DFT results

Al5NP4 (Imm2)
functional: DFT (PBE)
V/N: 18.4 Å³/atom

hexagonal SnC (P6_3mc), neutral C-site vacancy (site 2 of 2), C-rich environment, 32 atoms per supercell
functional: DFT-LDA
remark: doubtful: it includes the strain energy of another functional's geometry
defect formation energy: 0.29 eV

ilmenite-type ZnTiO3 (R-3)
functional: DFT (PBE)
calculated widest band gap in the vicinity of the Fermi level: 3.084 eV
calculated gap between the highest occupied and lowest unoccupied levels: 3.084 eV
measured: band gap = 3.1 eV

NaCrSe2 (R-3m), (11-20) surface, 3.7 Å film
functional: r2SCAN meta-GGA
mean NN distance: 2.539 Å
film thickness (nucleus to nucleus): 2.200 Å
shortest interatomic contact: 2.413 Å